{"compound": "Si dangling bond (backed by two Si and one Ge) with added F near the interface of HfO2/SiO2 on Si0.5Ge0.5(001) strained to Si", "system": "0.6 Å into the Si0.5Ge0.5 from interface 4, the lower (001) face of Si0.5Ge0.5 against SiO2", "method": "r2SCAN", "remark": "one site in one model; the site was built around H, so may be tight; a lower structure may be missing; not checked against measurements", "energy released on binding a free F atom, with the defect in charge state 0 both before and after [eV]": 5.51, "binding energy relative to an isolated F atom (positive if bound) with the Fermi level at the valence band maximum of Si₀.₅Ge₀.₅ [eV]": 5.51, "E_b vs. free F atom (E_F = E_v + E_g/2 in Si₀.₅Ge₀.₅, > 0 if bound) [eV]": 5.39, "energy released on binding a free F atom with the Fermi level at the bottom of the Si₀.₅Ge₀.₅ conduction band [eV]": 5.18}
{"compound": "Ga dangling bond with three N back-bonds plus an added F atom near the interface between SiO₂ and GaN(11̄00)", "system": "0.7 Å into the GaN from interface 2", "method": "HISS", "remark": "one site in one model; the site was built around H, so may be tight; a lower structure may be missing; not checked against measurements", "energy released on binding a free F atom, with the defect in charge state 0 both before and after [eV]": 5.32, "binding energy relative to an isolated F atom (positive if bound) with the Fermi level at the valence band maximum of GaN [eV]": 1.98, "E_b vs. free F atom (E_F = E_v + E_g/2 in GaN, > 0 if bound) [eV]": 4.01, "energy released on binding a free F atom with the Fermi level at the bottom of the GaN conduction band [eV]": 5.32}
{"compound": "an O vacancy with added F near the interface of amorphous Al2O3 on amorphous SiO2", "system": "0.5 Å into the amorphous SiO2 from interface 1", "method": "r2SCAN", "remark": "one site in one model; not checked against measurements", "energy released on binding a free F atom, with the defect in charge state 0 both before and after [eV]": 4.07}